Formula	Symmetry	Functional	Remark	Formation enthalpy [eV/atom]
Co3ReHf2	P6_3/mmc, no. 194	r2SCAN meta-GGA	doubtful: a missing or small moment may come from starting with too little spin, or none	-0.28
SnNiAu	P-62m, no. 189	MACE-MPA-0 (machine-learned potential)	-	0.01
NpS2	P4/nmm	MACE-MPA-0 (machine-learned potential)	-	-1.27
W2Hf5	R-3m, no. 166	r2SCAN meta-GGA	-	0.18
Pd3Co4	R-3m, no. 166	DFT (PBEsol)	-	0.08
Ta2AlLuN4O2	Fmm2, no. 42	mBEEF	doubtful: it includes the strain energy of another functional's geometry	-1.51
Be2Si	Fm-3m, no. 225	TM	-	0.25
MgMn2Hg2Te5	Imm2	r2SCAN meta-GGA	-	-0.51
Nb2BiN6	C2/m	OFR2	doubtful: it includes the strain energy of another functional's geometry	0.25
Ga5Ru2Ba	Immm, no. 71	HSE06 hybrid DFT	-	-0.41
Bi3InSTe5	Cm, no. 8	rVV10	-	-0.26
Fe17La2	R-3m, no. 166	DFT-LDA	doubtful: it includes the strain energy of another functional's geometry	0.06